Relaxed structures from a DFT study of these cases:
- a regular Si-Si bond with added Cl near the interface of Si4O5N2 on Si(001)
- a regular Si-Si bond near the interface of Si4O5N2 on Si(001)

They can include metastable forms and reference structures, such as a clean host or a free molecule. Learned potentials proposed many of the starting structures, and made any amorphous part.

A periodic cell (ClH6N22O54Si154, charge +1), relaxed in r2SCAN:
237
Lattice="11.5491 0 0 0 11.5491 0 -0.5436 -0.5228 28.8671" pbc="T T T"
O 10.914 7.296 0.157
O 0.403 11.347 0.299
O 3.313 11.324 0.326
Si 10.309 11.414 0.492
Si 9.3 3.845 0.576
O 5.166 6.022 0.591
Si 4.954 11.247 0.631
Si 2.203 3.558 0.652
Si 4.579 7.529 0.653
Si 5.21 3.285 0.825
Si 9.47 7.442 0.997
Si 2.277 7.585 1.004
Si 1.853 11.349 1.116
Si 9.566 1.784 1.805
O 5.551 8.065 1.848
Si 9.555 9.575 1.95
Si 5.481 5.234 2.035
Si 1.792 5.524 2.008
Si 5.493 1.455 2.132
Si 1.844 1.824 2.228
Si 9.376 5.516 2.229
Si 5.537 9.657 2.288
Si 1.825 9.418 2.371
Si 7.59 1.715 3.257
Si 11.358 1.853 3.404
Si 7.392 5.604 3.414
Si 11.408 5.553 3.412
Si 7.622 9.648 3.381
Si 3.648 5.553 3.49
Si 11.343 9.449 3.501
Si 3.703 1.719 3.626
Si 3.691 9.561 3.737
Si 7.502 3.647 4.723
Si 7.503 7.606 4.692
Si 7.587 -0.072 4.811
Si 11.385 3.701 4.845
Si 11.363 7.489 4.793
Si 11.367 11.44 4.774
Si 3.702 3.684 4.903
Si 3.699 7.501 4.856
Si 3.648 11.443 5.049
Si 9.422 3.701 6.145
Si 9.416 7.519 6.112
Si 1.75 3.68 6.223
Si 5.648 3.672 6.201
Si 1.739 7.522 6.168
Si 5.642 7.54 6.161
Si 1.671 11.426 6.246
Si 5.666 11.418 6.219
Si 9.481 11.433 6.184
Si 9.462 1.796 7.546
Si 5.655 5.622 7.542
Si 9.427 5.627 7.526
Si 1.715 9.458 7.517
Si 5.623 9.455 7.528
Si 9.454 9.455 7.485
Si 1.729 1.779 7.596
Si 5.633 1.771 7.578
Si 1.75 5.623 7.567
Si 3.658 9.471 8.847
Si 3.685 1.758 8.902
Si 7.55 1.776 8.919
Si 11.367 1.778 8.936
Si 3.704 5.631 8.905
Si 7.544 5.632 8.936
Si 11.359 5.631 8.913
Si 7.547 9.439 8.876
Si 11.362 9.461 8.881
Si 3.683 -0.181 10.231
Si 7.531 -0.186 10.219
Si -0.172 -0.175 10.265
Si -0.171 3.694 10.274
Si 3.694 3.679 10.252
Si 7.534 3.698 10.271
Si -0.169 7.577 10.274
Si 3.67 7.586 10.254
Si 7.542 7.559 10.303
Si 1.78 -0.204 11.614
Si 5.611 -0.172 11.573
Si 1.769 3.668 11.618
Si 5.608 3.703 11.622
Si 9.456 3.657 11.614
Si 5.581 7.643 11.63
Si 9.43 11.334 11.592
Si 1.753 7.552 11.655
Si 9.485 7.577 11.658
Si 5.628 1.728 12.925
Si 9.366 1.697 12.937
Si 9.512 5.591 12.912
Si 5.509 5.684 12.902
Si 1.815 1.723 12.972
Si 1.764 5.583 12.979
Si 1.821 9.473 13.057
Si 9.443 9.502 13.066
Si 5.656 9.564 13.059
Si 7.516 5.776 14.059
Si -0.209 1.388 14.156
Si 3.766 1.773 14.327
Si -0.154 5.493 14.342
Si 7.482 1.706 14.378
Si 3.642 5.671 14.387
Si -0.145 9.477 14.374
Si 3.764 9.557 14.453
Si 7.555 9.64 14.519
H 11.164 2.847 14.744
Si 7.314 3.847 15.278
Si -0.167 7.458 15.545
Si 7.506 7.56 15.593
Si 3.648 3.677 15.705
Si 3.73 -0.041 15.818
Si 3.8 7.626 15.796
Si -0.158 -0.218 15.874
Si -0.255 3.726 16.042
Si 7.608 -0.007 16.084
Si 9.002 3.865 16.785
Si 5.602 4.433 16.812
Si 9.45 7.127 16.799
Si 1.733 7.52 16.871
Si 1.757 0.408 17.044
Si 1.817 2.829 16.981
Si 5.757 6.81 16.958
Si 5.553 -0.008 17.346
N 9.243 5.452 17.395
Si 9.664 -0.012 17.522
O 8.279 2.772 17.827
Cl 2.159 5.758 17.854
O 1.295 8.51 18.09
O 5.308 10.136 18.219
O 6.025 3.973 18.361
N 9.751 7.637 18.443
N 5.626 1.364 18.481
O 2.104 3.256 18.535
O 6.262 6.988 18.509
O 9.469 10.236 18.468
O 10.248 1.128 18.585
Si 6.872 2.615 18.659
Si 9.634 6.003 18.952
Si 1.809 0.035 19.434
O 11.037 5.376 19.439
Si 9.368 8.949 19.452
N 3.529 -0.068 19.642
O 3.354 8.715 19.612
Si 4.388 9.97 19.579
Si 1.724 8.554 19.663
Si 4.529 1.332 19.867
Si 7.097 7.079 19.907
N 7.775 8.678 20.025
Si 10.813 1.341 20.122
N 0.989 1.481 20.122
Si 1.927 2.977 20.123
N 8.427 5.92 20.129
N 1.138 10.127 20.144
O 7.378 2.346 20.158
O 1.222 7.189 20.476
N 3.477 2.509 20.698
Si 0.405 5.737 20.733
O 7.556 -0.286 20.812
O 10.354 9.06 20.784
O 5.394 9.728 20.818
O 10.101 2.555 20.922
O 1.353 4.365 20.85
H 6.089 6.865 20.944
O 10.481 0.029 20.995
Si 6.998 9.765 21.085
Si 7.048 1.191 21.278
Si -0.17 10.261 21.254
N 5.374 1.139 21.399
Si 8.999 5.667 21.736
N 10.751 5.889 21.998
H 2.953 0.458 22.164
Si 3.896 1.577 22.162
Si 9.23 2.708 22.308
O 8.599 4.19 22.262
O 7.989 1.669 22.498
O 8.1 6.744 22.539
O 7.301 9.3 22.618
O 0.472 10.416 22.736
Si 7.225 7.842 23.329
O 5.641 7.444 23.371
O 10.179 2.469 23.581
O 3.954 2.045 23.715
H 1.24 4.717 23.743
Si 10.97 6.182 23.699
O 10.818 7.767 24.049
Si 0.991 10.916 24.22
H 7.066 4.403 24.311
N 0.863 5.473 24.299
O 3.227 8.106 24.343
O 2.505 -0.063 24.413
O 9.648 5.562 24.431
O 0.06 0.593 24.691
Si 4.705 7.52 24.692
N 7.842 7.76 24.924
Si 3.576 1.03 24.973
Si 10.47 1.694 24.969
N 7.111 4.96 25.153
N 0.876 9.496 25.156
Si 8.387 6.091 25.311
Si 10.903 8.763 25.338
O 4.599 6.029 25.366
O 9.791 9.93 25.415
O 4.911 0.254 25.451
O 9.186 0.935 25.597
Si 2.199 8.513 25.556
N 5.382 8.618 25.831
O 10.958 2.818 26.002
Si 1.353 5.555 25.96
Si 7.062 8.832 26.045
N 7.275 10.552 26.032
O 3.026 1.94 26.186
Si 5.734 5.146 26.156
O 1.811 7.083 26.215
Si 8.9 11.023 26.237
O 2.48 4.47 26.384
Si 5.941 -0.085 26.674
O 10.866 7.916 26.707
O 2.965 9.384 26.67
N 5.102 3.674 26.789
N 8.872 6.146 26.936
Si 3.406 3.298 27.026
N 0.015 5.267 27.012
Si 4.461 9.101 27.183
O 6.497 1.298 27.311
Si -0.388 3.635 27.37
O 6.294 6.033 27.408
Si 10.458 6.514 27.42
O 7.463 8.376 27.559
O 9.239 11.016 27.827
Si 6.09 2.758 27.923
Si 7.628 6.786 27.943
N 5.114 10.531 27.898
O 0.741 2.832 28.19
O 4.385 7.885 28.227
O 9.923 3.633 28.377
O 7.453 3.447 28.458
H 1.213 7.315 28.519
N 3.202 3.004 28.742

A periodic cell (ClH6N22O54Si154, net moment 1 μB), relaxed in r2SCAN:
237
Lattice="11.5491 0 0 0 11.5491 0 -0.5436 -0.5228 28.8671" pbc="T T T"
O 10.914 7.295 0.165
O 0.395 11.35 0.295
O 3.304 11.324 0.318
Si 10.3 11.418 0.494
Si 2.201 3.555 0.65
Si 9.3 3.843 0.57
O 5.149 6.022 0.589
Si 4.573 7.534 0.647
Si 4.947 11.25 0.618
Si 5.201 3.28 0.823
Si 9.468 7.448 1.002
Si 2.272 7.587 1.008
Si 1.846 11.35 1.114
Si 9.559 1.787 1.808
O 5.55 8.07 1.837
Si 5.469 5.233 2.034
Si 1.791 5.524 2.015
Si 9.549 9.58 1.956
Si 5.484 1.453 2.132
Si 1.836 1.825 2.228
Si 9.373 5.516 2.228
Si 5.53 9.662 2.282
Si 1.815 9.421 2.372
Si 7.581 1.718 3.26
Si 11.351 1.857 3.407
Si 7.385 5.603 3.415
Si 11.4 5.557 3.422
Si 7.612 9.651 3.386
Si 3.645 5.558 3.5
Si 11.335 9.453 3.508
Si 3.694 1.721 3.627
Si 3.684 9.565 3.735
Si 7.49 3.647 4.732
Si 7.491 7.608 4.701
Si 7.577 -0.068 4.816
Si 11.35 7.496 4.807
Si 11.357 11.445 4.779
Si 3.692 3.684 4.91
Si 11.372 3.701 4.854
Si 3.692 7.511 4.868
Si 3.633 11.446 5.049
Si 9.4 7.529 6.131
Si 9.471 -0.109 6.19
Si 1.738 3.681 6.233
Si 5.636 3.67 6.212
Si 9.408 3.698 6.159
Si 1.728 7.532 6.182
Si 5.633 7.554 6.18
Si 5.65 11.425 6.218
Si 1.658 11.434 6.252
Si 5.64 5.625 7.548
Si 9.411 5.627 7.537
Si 1.699 9.472 7.532
Si 5.608 9.479 7.546
Si 9.436 9.474 7.506
Si 1.712 1.781 7.612
Si 5.615 1.766 7.591
Si 9.446 1.791 7.567
Si 1.736 5.627 7.574
Si 3.667 1.753 8.919
Si 7.527 1.76 8.938
Si 3.689 5.632 8.912
Si 7.524 5.629 8.945
Si 11.345 5.63 8.923
Si 3.64 9.495 8.866
Si 7.528 9.488 8.904
Si 11.347 9.48 8.901
Si 11.352 1.781 8.96
Si -0.183 -0.166 10.307
Si 3.65 -0.17 10.28
Si 7.514 -0.16 10.311
Si -0.19 3.7 10.298
Si 3.671 3.678 10.259
Si 7.51 3.682 10.273
Si -0.182 7.582 10.273
Si 3.65 7.596 10.25
Si 7.52 7.582 10.275
Si 1.756 3.658 11.637
Si 5.585 3.683 11.626
Si 9.418 3.653 11.624
Si 9.449 7.609 11.626
Si 5.572 7.658 11.607
Si 1.754 -0.181 11.683
Si 5.557 -0.157 11.657
Si 9.444 -0.15 11.673
Si 1.741 7.554 11.656
Si 5.51 5.691 12.844
Si 9.452 5.627 12.853
Si 1.733 1.745 13.048
Si 5.553 1.759 13.017
Si 1.741 5.585 12.969
Si 9.433 1.761 13.052
Si 1.797 9.454 13.084
Si 5.613 9.526 13.102
Si 9.446 9.498 13.064
Si 7.469 5.793 14.059
Si -0.236 5.452 14.248
Si 3.68 5.65 14.32
Si -0.192 1.706 14.432
Si 7.472 1.729 14.382
Si 3.656 1.796 14.428
Si -0.166 9.425 14.4
Si 3.719 9.462 14.527
Si 7.551 9.636 14.508
Si 7.342 3.867 15.289
Si -0.174 7.376 15.531
Si 7.505 7.571 15.581
Si -0.177 -0.232 15.812
Si 3.737 -0.105 15.825
Si -0.264 3.616 15.813
Si 3.589 3.772 15.757
Si 3.691 7.468 15.853
Si 7.631 -0.015 16.055
Si 9.09 3.858 16.742
Si 5.624 4.344 16.803
Si 9.435 7.089 16.788
Si 1.635 6.889 16.935
Si 1.752 0.171 17.038
H 1.74 1.668 17.029
Si 1.673 4.374 17.065
Si 5.594 -0.06 17.312
N 9.305 5.425 17.415
Si 5.289 6.549 17.416
Si 9.698 -0.034 17.485
O 8.361 2.718 17.754
O 1.355 7.878 18.227
O 5.364 10.1 18.215
O 6.108 3.876 18.337
O 6.56 7.025 18.346
N 5.692 1.311 18.436
N 9.769 7.64 18.416
O 10.274 1.111 18.545
O 1.872 3.651 18.53
O 9.479 10.24 18.467
Si 6.971 2.536 18.598
Si 9.733 6.007 18.944
Cl 3.951 5.919 18.974
Si 1.853 -0.039 19.38
Si 9.402 8.945 19.431
O 11.167 5.459 19.455
N 3.574 -0.072 19.617
O 3.395 8.736 19.577
Si 4.433 9.972 19.565
Si 1.8 8.397 19.689
Si 4.562 1.344 19.788
Si 7.203 7.067 19.853
N 1.055 1.481 19.99
Si 1.919 3.042 20.032
N 7.823 8.672 20.041
Si 10.878 1.323 20.056
O 7.481 2.27 20.099
N 8.523 5.919 20.126
N 1.18 10.014 20.064
N 3.495 2.545 20.559
O 1.347 7.134 20.691
O 7.576 -0.312 20.844
Si 0.464 5.718 20.822
H 6.127 6.819 20.813
O 10.387 9.028 20.769
O 5.42 9.719 20.821
O 10.589 0.001 20.935
O 10.166 2.514 20.903
O 1.349 4.313 20.976
Si 7.023 9.739 21.092
Si 7.074 1.18 21.25
Si -0.102 10.207 21.194
N 5.392 1.197 21.34
Si 9.029 5.646 21.735
N 10.762 5.871 22.034
H 2.926 0.539 22.083
Si 3.897 1.636 22.068
O 8.634 4.159 22.232
Si 9.269 2.679 22.27
O 8.013 1.66 22.474
O 8.091 6.693 22.544
O 7.309 9.266 22.626
O 0.54 10.383 22.683
Si 7.227 7.805 23.323
O 5.64 7.413 23.364
O 3.96 2.062 23.645
O 10.198 2.455 23.564
H 1.26 4.726 23.743
Si 10.969 6.164 23.722
O 10.809 7.748 24.075
Si 1.015 10.9 24.171
H 7.081 4.374 24.338
N 0.867 5.462 24.315
O 3.228 8.09 24.336
O 2.525 -0.058 24.363
O 9.65 5.538 24.456
O 0.067 0.564 24.648
Si 4.708 7.508 24.685
Si 3.591 1.05 24.909
Si 10.493 1.677 24.946
N 7.837 7.742 24.922
N 0.884 9.492 25.132
N 7.114 4.948 25.17
Si 8.389 6.082 25.32
Si 10.911 8.761 25.345
O 4.922 0.279 25.417
O 4.602 6.025 25.375
O 9.792 9.919 25.428
Si 2.201 8.506 25.544
O 9.208 0.928 25.592
N 5.381 8.618 25.817
O 10.991 2.797 25.986
Si 1.354 5.553 25.97
Si 7.062 8.831 26.032
N 7.275 10.554 26.019
O 3.034 1.957 26.129
Si 5.737 5.143 26.166
O 1.814 7.082 26.219
Si 8.902 11.021 26.235
O 2.483 4.475 26.401
Si 5.936 -0.079 26.65
O 10.883 7.921 26.724
O 2.965 9.384 26.654
N 5.102 3.671 26.793
N 8.874 6.155 26.945
Si 3.407 3.288 27.013
N 0.01 5.263 27.013
Si 4.459 9.102 27.169
O 6.497 1.298 27.301
Si -0.392 3.624 27.355
O 6.296 6.034 27.415
Si 10.462 6.517 27.427
O 7.457 8.383 27.551
O 9.227 11.02 27.829
Si 6.085 2.753 27.925
Si 7.628 6.796 27.946
N 5.103 10.54 27.878
O 0.729 2.831 28.195
O 4.38 7.889 28.218
O 9.901 3.61 28.34
O 7.44 3.448 28.469
H 1.208 7.312 28.522
N 3.195 2.983 28.728

A periodic cell (ClH6N22O54Si154, charge -1), relaxed in r2SCAN:
237
Lattice="11.5491 0 0 0 11.5491 0 -0.5436 -0.5228 28.8671" pbc="T T T"
O 10.904 7.294 0.167
O 0.386 11.343 0.289
O 3.295 11.318 0.31
Si 10.291 11.412 0.487
Si 2.192 3.546 0.629
Si 9.293 3.839 0.577
O 5.132 6.019 0.582
Si 4.559 7.531 0.645
Si 4.938 11.243 0.614
Si 5.2 3.275 0.818
Si 9.457 7.445 1.002
Si 2.259 7.592 1.004
Si 1.837 11.346 1.109
Si 9.55 1.781 1.805
O 5.538 8.066 1.834
Si 5.457 5.232 2.027
Si 1.777 5.521 1.993
Si 9.538 9.579 1.955
Si 5.476 1.448 2.125
Si 1.825 1.823 2.216
Si 9.356 5.516 2.228
Si 5.519 9.659 2.28
Si 1.806 9.424 2.375
Si 7.571 1.718 3.256
Si 11.342 1.855 3.401
Si 7.368 5.609 3.41
Si 11.392 5.558 3.409
Si 7.601 9.654 3.384
Si 3.627 5.558 3.485
Si 11.325 9.458 3.509
Si 3.683 1.722 3.616
Si 3.676 9.568 3.737
Si 7.477 3.652 4.721
Si 7.479 7.61 4.698
Si 7.565 -0.063 4.815
Si 11.365 3.705 4.841
Si 11.341 7.495 4.799
Si 11.346 11.451 4.782
Si 3.677 3.687 4.895
Si 3.68 7.508 4.86
Si 3.627 11.453 5.048
Si 9.4 3.708 6.141
Si 9.391 7.529 6.124
Si 5.643 -0.111 6.224
Si 9.457 -0.099 6.191
Si 1.728 3.687 6.222
Si 5.619 3.681 6.194
Si 1.719 7.533 6.176
Si 5.62 7.555 6.174
Si 1.652 -0.107 6.252
Si 5.627 5.625 7.543
Si 9.401 5.627 7.53
Si 1.692 9.475 7.524
Si 5.598 9.482 7.538
Si 9.425 9.475 7.495
Si 1.704 1.795 7.607
Si 5.604 1.793 7.586
Si 9.432 1.815 7.557
Si 1.726 5.628 7.568
Si 3.659 1.778 8.917
Si 7.516 1.81 8.933
Si 11.338 1.802 8.948
Si 3.678 5.638 8.909
Si 7.513 5.622 8.938
Si 11.335 5.635 8.917
Si 3.633 9.5 8.86
Si 7.519 9.479 8.894
Si 11.337 9.486 8.887
Si 7.503 -0.133 10.249
Si 3.64 7.6 10.246
Si 3.646 -0.154 10.259
Si 11.35 -0.149 10.278
Si 3.666 3.696 10.275
Si 7.505 3.711 10.322
Si 11.349 3.711 10.302
Si 7.505 7.562 10.267
Si 11.351 7.59 10.26
Si 1.74 -0.153 11.645
Si 5.574 -0.145 11.607
Si 9.41 -0.132 11.614
Si 1.744 3.685 11.644
Si 1.723 7.578 11.643
Si 5.56 7.634 11.605
Si 9.435 7.593 11.612
Si 5.563 3.711 11.674
Si 9.437 3.688 11.668
Si 5.476 5.714 12.93
Si 9.486 5.66 12.929
Si 5.559 1.736 13.007
Si 9.423 1.743 13.03
Si 1.737 1.76 13.033
Si 1.731 5.619 12.974
Si 1.772 9.497 13.044
Si 5.64 9.539 13.03
Si 9.361 9.52 12.98
Si 7.486 5.815 14.087
Si -0.264 9.497 14.268
Si -0.198 1.708 14.401
Si 7.475 1.726 14.377
Si 3.663 1.791 14.416
Si -0.17 5.552 14.354
Si 3.593 5.722 14.402
Si 3.755 9.498 14.409
Si 7.532 9.582 14.499
Si 7.318 3.864 15.284
Si -0.179 7.567 15.557
Si 3.629 3.765 15.732
Si 7.403 7.548 15.673
Si -0.192 -0.24 15.776
Si 3.684 -0.135 15.805
Si 11.241 3.608 15.777
Si 3.691 7.618 15.861
Si 7.599 -0.042 16.026
Si 9.062 3.871 16.733
Si 5.608 4.432 16.803
Si 9.423 7.132 16.782
H 1.748 1.748 16.949
Si 1.648 8.321 16.855
Si 1.707 3.244 16.978
Si 1.731 10.774 16.994
Si 5.577 6.752 17.079
Si 5.557 -0.075 17.291
N 9.325 5.44 17.39
Si 9.668 -0.069 17.452
O 8.342 2.737 17.756
O 5.365 10.082 18.21
O 6.086 3.911 18.321
N 5.66 1.314 18.411
O 6.52 6.978 18.421
N 9.767 7.633 18.429
O 1.275 7.832 18.379
O 10.233 1.088 18.508
Cl 3.815 5.917 18.528
O 9.473 10.219 18.464
Si 6.933 2.559 18.572
O 1.836 3.62 18.564
Si 9.742 6.001 18.934
Si 1.838 -0.155 19.343
Si 9.39 8.928 19.441
O 11.161 5.438 19.468
N 3.561 -0.112 19.579
O 3.405 8.69 19.626
Si 4.434 9.934 19.559
Si 4.542 1.306 19.769
Si 1.817 8.334 19.808
N 1.047 1.389 19.903
Si 7.188 7.032 19.876
Si 10.866 1.273 20.004
Si 1.898 2.966 20.041
O 7.445 2.268 20.075
N 8.531 5.897 20.126
N 7.817 8.645 20.056
N 1.216 9.96 20.194
N 3.469 2.482 20.572
O 7.579 -0.331 20.828
Si 0.47 5.654 20.827
O 1.381 7.056 20.789
O 10.369 9.009 20.79
O 5.419 9.714 20.825
O 10.572 -0.031 20.904
O 10.179 2.473 20.873
H 6.15 6.787 20.883
O 1.312 4.22 20.995
Si 7.021 9.722 21.087
Si 7.067 1.162 21.216
Si -0.124 10.187 21.229
N 5.385 1.152 21.32
Si 9.039 5.614 21.726
N 10.767 5.829 22.044
H 2.945 0.456 22.089
Si 3.893 1.574 22.057
Si 9.282 2.64 22.239
O 8.653 4.124 22.229
O 8.014 1.636 22.441
O 8.11 6.654 22.567
O 7.307 9.246 22.629
O 0.443 10.41 22.746
Si 7.234 7.78 23.314
O 5.644 7.391 23.369
O 10.21 2.395 23.537
O 3.953 2.023 23.631
H 1.335 4.788 23.722
Si 10.969 6.14 23.721
O 10.803 7.729 24.072
Si 0.99 10.899 24.21
H 7.08 4.368 24.332
N 0.868 5.449 24.328
O 3.224 8.072 24.34
O 2.51 -0.079 24.377
O 9.664 5.516 24.482
O 0.08 0.57 24.745
Si 4.707 7.492 24.682
Si 3.583 1.03 24.903
N 7.837 7.725 24.922
Si 10.473 1.67 24.95
N 0.877 9.473 25.147
N 7.116 4.933 25.169
Si 8.392 6.067 25.32
Si 10.903 8.742 25.339
O 4.913 0.259 25.417
O 4.6 6.009 25.373
O 9.787 9.907 25.422
Si 2.198 8.493 25.548
O 9.182 0.914 25.578
N 5.378 8.603 25.814
O 10.918 2.818 25.986
Si 1.355 5.546 25.977
Si 7.06 8.814 26.025
N 7.268 10.537 26.015
O 3.034 1.949 26.119
Si 5.737 5.13 26.162
O 1.82 7.073 26.237
Si 8.893 11.008 26.226
O 2.485 4.469 26.405
Si 5.931 -0.094 26.647
O 2.966 9.38 26.649
O 10.87 7.91 26.722
N 5.103 3.658 26.788
Si 3.408 3.277 27.007
N 0.01 5.259 27.02
N 8.868 6.139 26.951
Si 4.458 9.091 27.165
O 6.49 1.283 27.298
Si -0.404 3.624 27.356
O 6.291 6.02 27.416
Si 10.454 6.508 27.43
O 7.451 8.37 27.546
O 9.221 11.013 27.82
Si 6.087 2.741 27.92
Si 7.621 6.785 27.946
N 5.101 10.528 27.877
O 0.735 2.815 28.16
O 4.374 7.878 28.213
O 7.453 3.429 28.446
O 9.924 3.623 28.384
H 1.193 7.332 28.521
N 3.195 2.971 28.721

A periodic cell (ClH6N22O54Si154, charge -1), relaxed in r2SCAN:
237
Lattice="11.5491 0 0 0 11.5491 0 -0.5436 -0.5228 28.8671" pbc="T T T"
O 10.912 7.288 0.169
O 0.392 11.35 0.299
O 3.302 11.325 0.328
Si 10.297 11.423 0.499
Si 2.189 3.56 0.647
Si 9.296 3.845 0.561
O 5.144 6.025 0.59
Si 4.945 11.253 0.627
Si 4.569 7.537 0.654
Si 5.185 3.282 0.82
Si 9.467 7.448 1.006
Si 2.268 7.588 1.012
Si 1.842 11.351 1.119
Si 9.559 1.792 1.808
O 5.55 8.07 1.842
Si 5.466 5.232 2.033
Si 1.788 5.525 2.018
Si 9.55 9.581 1.958
Si 5.482 1.458 2.131
Si 1.833 1.829 2.227
Si 9.376 5.514 2.224
Si 5.531 9.662 2.287
Si 1.814 9.422 2.376
Si 7.581 1.72 3.258
Si 11.35 1.859 3.408
Si 7.386 5.6 3.412
Si 11.4 5.557 3.425
Si 7.614 9.65 3.388
Si 3.644 5.558 3.501
Si 11.335 9.455 3.511
Si 3.693 1.722 3.624
Si 3.684 9.564 3.737
Si 7.493 3.646 4.731
Si 7.495 7.605 4.701
Si 7.579 -0.066 4.814
Si 11.352 7.497 4.809
Si 11.36 11.448 4.78
Si 3.695 3.682 4.908
Si 11.376 3.701 4.856
Si 3.694 7.51 4.87
Si 3.637 11.447 5.047
Si 9.403 7.529 6.133
Si 9.473 -0.105 6.187
Si 1.744 3.678 6.231
Si 5.639 3.666 6.209
Si 9.412 3.697 6.159
Si 1.732 7.53 6.184
Si 5.637 7.551 6.18
Si 5.654 11.425 6.217
Si 1.665 11.434 6.251
Si 5.644 5.618 7.545
Si 9.417 5.624 7.536
Si 1.708 9.473 7.53
Si 5.614 9.48 7.545
Si 9.44 9.479 7.502
Si 1.723 1.779 7.611
Si 5.622 1.765 7.591
Si 9.453 1.791 7.569
Si 1.744 5.622 7.572
Si 3.678 1.751 8.922
Si 7.533 1.76 8.94
Si 3.696 5.626 8.912
Si 7.528 5.621 8.939
Si 11.355 5.622 8.919
Si 3.648 9.495 8.867
Si 7.534 9.491 8.902
Si 11.354 9.485 8.894
Si 11.364 1.777 8.957
Si 3.662 7.592 10.245
Si -0.171 -0.165 10.308
Si 3.66 -0.171 10.285
Si 7.518 -0.158 10.316
Si -0.173 3.69 10.298
Si 3.683 3.674 10.264
Si 7.522 3.679 10.278
Si -0.173 7.583 10.253
Si 7.524 7.576 10.259
Si 9.438 3.632 11.621
Si 1.771 3.652 11.645
Si 5.598 3.686 11.632
Si 1.745 7.564 11.637
Si 9.458 7.584 11.595
Si 5.587 7.663 11.6
Si 1.765 -0.173 11.69
Si 5.564 -0.153 11.668
Si 9.455 -0.16 11.67
Si 9.482 5.609 12.836
Si 5.537 5.702 12.844
Si 1.752 5.6 12.947
Si 5.553 1.767 13.031
Si 9.439 9.466 13.025
Si 1.754 1.746 13.076
Si 9.45 1.745 13.06
Si 1.811 9.456 13.077
Si 5.611 9.523 13.107
Si 7.518 5.762 14.041
Si -0.209 5.433 14.243
Si 3.684 5.707 14.288
Si -0.177 9.384 14.346
Si 7.483 1.703 14.382
Si -0.181 1.672 14.457
Si 3.674 1.841 14.472
Si 3.719 9.495 14.54
Si 7.572 9.598 14.484
Si 7.364 3.842 15.283
Si -0.129 7.364 15.517
Si 7.534 7.536 15.589
Si -0.235 3.611 15.83
Si 3.604 3.88 15.76
Si -0.193 11.224 15.785
Si 3.77 -0.077 15.869
Si 3.748 7.492 15.866
Si 7.652 -0.068 16.031
Si 9.113 3.86 16.743
Si 5.664 4.412 16.793
Si 9.492 7.085 16.78
H 1.348 1.587 16.868
Si 1.686 6.93 16.922
Si 1.708 0.142 17.001
Si 5.793 6.774 16.957
Si 1.665 4.463 17.114
Si 5.68 -0.134 17.366
N 9.299 5.43 17.417
Si 9.699 -0.062 17.462
O 8.412 2.741 17.776
Cl 3.587 2.183 17.877
O 1.384 7.887 18.23
O 5.35 10.018 18.233
O 6.096 3.818 18.295
N 9.757 7.639 18.42
N 5.974 1.12 18.545
O 10.276 1.086 18.517
O 6.287 6.968 18.516
O 9.45 10.232 18.461
Si 7.024 2.506 18.613
O 1.749 3.979 18.685
Si 9.682 6.013 18.96
Si 1.879 -0.02 19.36
Si 9.38 8.943 19.431
O 11.098 5.461 19.502
O 3.419 8.66 19.631
Si 4.432 9.941 19.602
N 3.584 -0.11 19.66
Si 4.522 1.397 19.7
Si 1.807 8.397 19.703
N 1.057 1.525 19.937
Si 7.124 7.08 19.901
Si 10.887 1.334 20.023
N 7.798 8.675 20.038
N 1.189 10.017 20.05
O 7.505 2.377 20.149
Si 1.901 3.106 20.08
N 8.463 5.936 20.136
N 3.45 2.588 20.657
O 1.332 7.125 20.686
Si 0.426 5.722 20.846
O 10.374 9.044 20.763
O 7.583 -0.288 20.859
O 10.62 0.018 20.92
O 10.161 2.511 20.885
H 6.126 6.859 20.948
O 5.426 9.711 20.861
O 1.283 4.322 21.092
Si 7.028 9.766 21.098
Si 7.053 1.217 21.223
Si -0.095 10.213 21.173
N 5.378 1.241 21.296
Si 9.001 5.654 21.737
N 10.723 5.911 22.049
H 2.968 0.505 22.107
Si 3.898 1.641 22.061
Si 9.253 2.671 22.246
O 8.638 4.163 22.236
O 7.997 1.662 22.474
O 8.077 6.681 22.587
O 7.336 9.276 22.632
O 0.537 10.367 22.676
Si 7.225 7.823 23.331
O 5.634 7.443 23.379
O 10.187 2.451 23.547
O 3.97 2.047 23.658
H 1.286 4.799 23.701
Si 10.942 6.176 23.729
O 10.775 7.758 24.094
Si 1.007 10.894 24.159
H 7.072 4.384 24.346
N 0.849 5.478 24.312
O 3.22 8.102 24.348
O 2.511 -0.067 24.382
O 9.646 5.537 24.489
O 0.048 0.553 24.632
Si 4.701 7.526 24.695
Si 3.585 1.045 24.904
Si 10.485 1.678 24.924
N 7.825 7.753 24.939
N 0.873 9.492 25.136
N 7.103 4.957 25.179
Si 8.376 6.093 25.328
O 4.907 0.264 25.432
O 4.593 6.041 25.383
Si 10.9 8.768 25.358
O 9.783 9.928 25.448
O 9.204 0.94 25.598
Si 2.188 8.51 25.553
N 5.372 8.631 25.832
O 11.003 2.792 25.968
Si 1.342 5.557 25.961
Si 7.054 8.841 26.046
N 7.269 10.563 26.034
O 3.033 1.95 26.135
Si 5.726 5.154 26.17
O 1.808 7.082 26.229
Si 8.895 11.037 26.242
O 2.468 4.474 26.393
Si 5.926 -0.073 26.658
O 10.877 7.929 26.739
O 2.95 9.385 26.67
N 5.09 3.682 26.796
Si 3.395 3.289 27.006
N -0.003 5.263 27.007
N 8.861 6.166 26.956
Si 4.447 9.111 27.18
O 6.486 1.307 27.305
Si -0.403 3.622 27.337
O 6.285 6.042 27.424
Si 10.453 6.518 27.429
O 7.444 8.392 27.567
O 9.22 11.037 27.838
Si 6.07 2.761 27.926
N 5.097 10.546 27.89
Si 7.617 6.805 27.956
O 0.709 2.838 28.2
O 4.373 7.897 28.229
O 9.876 3.595 28.305
O 7.419 3.456 28.485
H 1.206 7.31 28.524
N 3.181 2.99 28.725
